DFT results

Task: estimate the PET-OMAD-S (machine-learned potential) result for MoZn2Al (P4/mmm) (+4.5% shear strain between [100] and [001]).
Answer: lowest optical phonon at the zone centre (negative if imaginary) 164.5 cm⁻¹